Simulation summary

[r2SCAN shifted to the HSE06 gap] SnNiOS in #2: n∞ = 3.13, clamped-ion dielectric permittivity ε(∞) = 9.81, n at 589 nm = 4.36, long-wavelength birefringence = 0.311, Δn at 589 nm = 0.934, direct absorption edge (α = 1 μm⁻¹) = 2.03 eV
[r2SCAN+U shifted to the HSE06 gap] Co2KF6 in #12: n∞ = 2.38